Calculated properties

Compound  Space group  Functional  Calculated band gap Eg [eV]  measured
InGaAs2  Imma  HSE06  0.0  Ga0.5In0.5As (alloy): band gap = 0.8 eV (polycrystal, 100 K, direct, n = 5e16 to 2.5e18 cm-3, photoconductivity)